Formula; Space group; Method; Average DOS within approximately ±0.2 eV of the Fermi level [states/eV per atom]; ⟨v_F⟩ [10⁵ m/s]; Direction-averaged Drude plasma frequency [eV]; ħω_p,ab [eV]; ħω_p,c [eV]; Bulk resistivity × MFP, directional mean [10⁻¹⁶ Ω m²]
AlB2-type yttrium diboride; P6/mmm, hexagonal; DFT-PBE; 0.325; 6.030; 5.192; 5.389; 4.774; 11.54